Calculated properties

| compound | space group | system | method | remark | surface energy [J/m2] |
|---|---|---|---|---|---|
| LaBa2TaO6 (lanthanum barium tantalum oxide) | C2/m, monoclinic | (010) facet, thickness t = 9.1 Å | DFT (PBEsol) | - | 1.2 |
| ZrMo2N3 | Cmc21 | (010) surface, 15.0 Å film | r2SCAN meta-GGA | - | 1.9 |
| c-boron arsenide | - | (110) facet, thickness t = 5.1 Å | DFT (PBE) | - | 1.5 |
| intermetallic AuCuSnBi | P3m1, trigonal | (11-20) facet, thickness t = 8.9 Å | DFT (PBEsol) | doubtful: it includes the strain energy of another functional's geometry | 0.7 |